Compound & Symmetry & Theory & Remark & Electron effective mass [electron masses] \\
\hline
CsRbLi2Br2Cl2 & Amm2 & PBEsol & - & 0.41 \\
ordered AlP$_{0.6}$As$_{0.4}$ & Imm2 & r2SCAN+D3(BJ) & doubtful & 0.33 \\
Mg2Hg2SeTe3 & P3m1 & MVS & - & 0.19 \\
B3 Ga1 N4 & Cm & mTASK & doubtful & 0.46 \\